Calculated properties

| Compound | Symmetry | Functional | Remark | E_f [eV/atom] |
|---|---|---|---|---|
| B2Al4AsSb5 | P3m1 | DFT (PBEsol) | - | 0.15 |
| Ca3Cd | #221 | PET-OMat-S (machine-learned potential) | - | -0.13 |
| scandium aluminate (ScAlO3) | #148 | TM | - | -3.33 |
| SrCaHf2O6 | #44 | r²SCAN+D3(BJ)-ATM | doubtful: it includes the strain energy of another functional's geometry | -3.67 |